1. Sc8CO4N3 (R-3m, rhombohedral): r2SCAN bulk modulus K 194 GPa
2. barium silver sulfide (Ba2Ag2S3) (C2/m, monoclinic): r2SCAN+rVV10 bulk modulus K 54 GPa